Calculated properties

| crystal | system | functional | remark | reverse activation barrier from the separately adsorbed products [eV] | ΔΔE_TS (covered − clean, each vs. gas phase) [eV] |
|---|---|---|---|---|---|
| surface reaction SiF$_2$_ads → SiF_ads + F_ads on Mo(110) with 10.7 × 10¹⁴ cm⁻² of preadsorbed O | periodic surface cell of 1.12 square nanometres | r²SCAN+rVV10//rev-vdW-DF2 | the same calculation in rev-vdW-DF2 missed its lab check on clean surfaces' barriers; the layer has a lower arrangement that the search missed; the layer rearranges into a higher form than its reference, and a lower one may exist | 1.25 | 1.16 |